Computed values

LaRuSnSi in P21/m, at the lattice parameters of LaRuGeSi by DFT (LDA) -> computed band gap 0.00 eV
Cd2HgSe2Te in P3m1 by hybrid DFT (HSE06) -> computed band gap 0.42 eV